DFT results

m-HfO2 (001) surface, 7.9 Å film
functional: HSE06+D3(BJ)
calculated electronic band gap: 5.86 eV
experiment: bulk HfO2 (monoclinic, P21/c): band gap 6.0 eV (approximate)

La3Ga (Pm-3m)
functional: r²SCAN
calculated electronic band gap: 0.00 eV
experiment: band gap 0 eV (Cu3Au type, a metal, no gap)

In4AlAs2Sb3 (Cm)
functional: PBEsol
calculated electronic band gap: 0.00 eV

Ga2AlInO6 (R3)
functional: PBEsol+D3
calculated electronic band gap: 2.67 eV